Calculated properties

According to transition-state theory on r²SCAN+rVV10, the etch step (*Ge)2(*GeH)SiH + HF(g) → (*Ge)2SiHF + *GeH2 (HF breaking the Si-Ge dimer bond) on H-terminated Si0.5Ge0.5(100)-(2×1) surface with one H per dimer atom (reactant-state bonds at one Si centre: r(Si–H) = 1.49 Å, r(Si–Ge) = 2.38/2.39/2.44 Å, cell area = 1.22 nm²) (remark: this method missed its lab check on barriers; one random arrangement of the alloy) has a log10 of the rate of crossing the barrier in s⁻¹ (from the gas at 1 Torr, per free site, 25 °C) of -16.8, a log10 of the rate of crossing the barrier in s⁻¹ (from the gas at 1 Torr, per free site, 250 °C) of -8.1, a log10 of the rate of crossing the barrier in s⁻¹ (from the gas at 1 Torr, per free site, 600 °C) of -3.4, a log10 of the rate constant of crossing the barrier in s⁻¹ (from the adsorbed state, 25 °C) of -11.3 and a log10 of the rate constant of crossing the barrier in s⁻¹ (from the adsorbed state, 250 °C) of -1.3.

At the GGA-PBEsol level, the band of the Si-O stretch of OH bonded to Si (mixed with the motion of the slab's own bonds; the lower in wavenumber of 2 such; one mode per cell) at the reacting site before the step O-Hf(C5H5)(NMe2)2* → O-HfH(C5H5)(NMe2)* + MeN=CH2 (earlier: HfCp(NMe2)3 binds at O-H and loses NMe2 as HNMe2) on α-cristobalite SiO2(101) surface with 4.9 single silanol groups per nm² (A_cell = 1.6 nm²) (remark: not checked against measurements) shows an infrared intensity (per cell, field normal to the surface) of 33 km/mol.

According to rev-vdW-DF2//r²SCAN+rVV10, SiMe3Cl adsorbed on fluorinated monoclinic HfO2(001), with 7.6 bridging F per nm² (coverage 0.95 per nm², reacted: split into SiC3H9 (on O) and Cl (on Hf), 1 Si-Cl bond opened) (remark: not checked against measurements; one of several forms of this termination; the surface is metastable, as it has a lower form; other products may be lower) has a reactive adsorption energy from the gas (negative if exothermic) of -1.11 eV.

At the LAK on r²SCAN geometries level, an O atom (bonded to 3 Ga; 3.09 Å from the defect) at interstitial H (charge +1; as a hydroxyl; nearest metals Ga at 2.5 Å, Ga at 2.6 Å, Ga at 2.6 Å, Ga at 3.2 Å and Ga at 3.3 Å) in Ga2O3 in the amorphous state (remark: such values missed their lab check; a learned potential made the glass) shows a quadrupole coupling C_Q of ¹⁷O of 5.92 MHz.

At the r²SCAN+rVV10//rev-vdW-DF2 level, the reaction BHOC(CH3)(CHC(CH3)(O))* → acac* + BH* on Ru(10-11) (acac: acetylacetonate) (remark: the same calculation in rev-vdW-DF2 missed its lab check; a lower path, on which other bonds change too, may exist; the barrier may be too low, as DFT didn't follow the whole path) shows an activation barrier from the adsorbed reactant of 1.05 eV.

According to r²SCAN ΔSCF, the Au_In defect in c-In2O3 (charge 0, on the In site with 6 O at 2.13 to 2.23 Å, atom: O with 1 Au at 1.99 Å and 3 In at 2.22 to 2.25 Å, 2.0 Å from the defect) (remark: such values missed their lab check) has a core-level O 1s binding-energy shift (relative to the perfect crystal) of 0.59 eV, an initial-state part of the O 1s shift (relative to the perfect crystal) of 0.85 eV and a final-state (screening) part of the O 1s shift (relative to the perfect crystal) of -0.26 eV.

At the r²SCAN+rVV10 level, the etch step (*N)2(*NH)SiF + HF(g) → (*N)2SiF2 + *NH2 (HF breaking the Si-N back bond (to *NH)) on amorphous Si3N4 surface terminated with 4.3 NH2 and 4.3 NH per nm² (1.16 nm² slab cell, reaction at the Si with starting bonds of 1.61 Å to F and 1.70, 1.78 and 1.82 Å to N, of which the 1.70 Å one is cleaved) (remark: one patch of a glass that a learned potential made; one site of one small amorphous model; the surface is metastable, as it has a lower form) shows a zero-point correction to the adsorption energy before reaction of 0.09 eV.

At the optB88-vdW//rev-vdW-DF2 level, the decomposition of chemisorbed or physisorbed NH2N to surface-bound NHN and H on N/Ti-terminated TiN(100) (remark: the same calculation in rev-vdW-DF2 missed its lab check) shows an activation barrier from the adsorbed reactant of 1.04 eV.

According to ωB97M(2)//PBE0-D3(BJ), the gas-phase reaction Rh(allyl)(C2H4)2 → Rh(C2H4)2 + allyl (remark: not checked against measurements; far from the other functionals) has a bond dissociation enthalpy at 298 K of 297.9 kJ/mol.

According to GGA-PBEsol, Ce-doped t-ZrO2 (P42/nmc, 6.25% Ce on cation sites) (fully relaxed Zr30Ce2O64 supercell, one special quasi-random structure) (remark: the same calculation in r2SCAN+rVV10 missed its lab check) has a mean static permittivity (at fixed strain) of 49.5, a lowest principal static permittivity (at fixed strain) of 21.1, a middle principal static permittivity (at fixed strain) of 62.2 and a highest principal static permittivity (at fixed strain) of 65.1.

According to RPBE//rev-vdW-DF2, the reaction Si2H6* → 2 SiH3* on Si-terminated C54-TiSi2(111) precovered with 4.4 CH3CH(CH3)O per nm² (1.36 nm² cell) (remark: not checked against measurements; the surface itself rearranges; the layer rearranges into a lower form than its reference; an adsorbed state may be short-lived; the layer has a lower arrangement that the search missed; the search may have missed a lower arrangement of the layer) has a reaction energy (each species adsorbed separately) of 1.98 eV.

At the r²SCAN-D4//ωB97X-D3(BJ) level, dissociative electron attachment to gas-phase HONO forming OH⁻ and NO (parent molecule: nitrous acid) (remark: not checked against measurements) shows a thermochemical threshold energy at 0 K of 0.52 eV.